{"compound": "reaction Ta((CH3)3CN)(N(CH3)2)N* → Ta((CH3)3CN)N* + N(CH3)2* on N-terminated ε-TaN(10-11)", "method": "r²SCAN+rVV10//rev-vdW-DF2", "remark": "the same calculation in rev-vdW-DF2 missed its lab check", "activation energy from the adsorbed reactant [eV]": 1.06}
{"compound": "amorphous InGaZnO4 surface with 6.9 OH groups per square nanometer", "system": "reaction O-H* + Zr(NMe2)4 → O-Zr(NMe2)3* + HNMe2 (first ligand exchange), calculated in a cell of 1.16 square nanometers", "method": "RPBE//r²SCAN+rVV10", "remark": "r2SCAN+rVV10 missed its lab check on barriers; no saddle was found; one patch of a glass that a learned potential made; the barrier from the intact adsorbed state is unknown; the path ends above the lowest product, and the step's own rise may be far lower", "effective barrier with desorption included (largest climb from any state to a later one along the reaction path) [eV]": 0.00}
{"compound": "MoOF4 on O-precovered Mo(110) (10.7 O/nm²)", "system": "1.12 nm² of surface per periodic cell", "method": "optB88-vdW//rev-vdW-DF2", "remark": "the same calculation in rev-vdW-DF2 missed its lab check on clean surfaces; the layer rearranges into a higher form than its reference, and a lower one may exist; an adsorbed state may be short-lived; it may split as it lands; the layer has a lower arrangement that the search missed", "adsorption energy difference from the bare surface (positive if weaker) [eV]": 2.06}
{"compound": "Ti2AlC", "space_group": "P63/mmc, No. 194", "system": "Ar interstitial, argon in its most stable position, adjacent to 2 Ti and 3 Al, with off-site displacement of host Al", "method": "DFT (r2SCAN)", "q_Bader(Ar) [e]": -0.43, "QTAIM atomic basin volume of Ar [Å3]": 17.4}
{"compound": "p(2×2)-reconstructed clean Ge(100) with buckled dimers", "system": "one impact of a neutral 50 eV Ar atom, impact along the surface normal, aimed at 0.1 Å from the centre of the broadest gap between the top-lying atoms, b = 1.88 Å relative to Ge 1.6 Å below the top and b = 0.26 Å relative to Ge 3.0 Å below the top, slab at 0 K, depths from the host's highest atom, sign negative above it", "method": "r²SCAN molecular dynamics", "remark": "one trajectory, not a mean", "depth z of the projectile 28.4 fs into the simulation [Å]": 1.75, "depth z of the projectile 58.1 fs into the simulation [Å]": 0.96, "depth z of the projectile 84.4 fs into the simulation [Å]": -0.03, "depth z of the projectile 122.5 fs into the simulation [Å]": -1.61, "depth z of the projectile 147.9 fs into the simulation [Å]": -2.68}
{"compound": "alpha-aluminum oxide", "space_group": "R-3c, No. 167", "system": "Y–Zr complex (Y(Al)–Zr(Al)), charge -1, spin 1, about C1 symmetry, nucleus: Y with 6 O at 2.10 to 2.30 Å, part of the defect, 2.7 Å from the atom with the most spin", "method": "r²SCAN on HSE06 geometries", "remark": "hardly checked against measurements for such a metal; the orbital term is left out, and may be large; the isotropic part lacks core polarization", "isotropic HFCC of ⁸⁹Y [MHz]": -6.70, "A_dip(⁸⁹Y) (A∥ = A_iso + 2A_dip) [MHz]": -3.05}
{"compound": "gallium(III) nitride", "system": "Ca–Fe complex (Ca(Ga)–Fe(Ga)), charge 0, spin 2, about Cs symmetry, nucleus: Fe with 4 N at 1.82 to 1.95 Å, part of the defect and with the most spin", "method": "PBEsol on HSE06 geometries", "remark": "transition-metal guests' couplings missed their lab check; the orbital term is left out, and may be large", "⁵⁷Fe Fermi contact coupling [MHz]": -10.8, "anisotropic ⁵⁷Fe hyperfine coupling constant b (A∥ = a + 2b) [MHz]": -1.87}
{"compound": "F-43m phase of AlAs with S-for-As substitution at 6.25% of the As positions (doping level 1.4×10²¹ cm⁻³)", "system": "periodically doped with neutral impurities, r2SCAN cell parameters from before doping, excluding SOC", "method": "LAK on r²SCAN geometries", "remark": "not checked against measurements", "doping-induced valence band edge shift (aligned at the host cores) [eV]": -0.108, "valence-band-edge spectral weight after doping [%]": 93, "S character of the VBM [%]": 1.5, "CBM energy of the doped crystal relative to the pristine CBM, after alignment at the host cores [eV]": -0.062, "remaining spectral weight at the bottom of the conduction band [%]": 97, "S contribution to the conduction band minimum [%]": 4.8}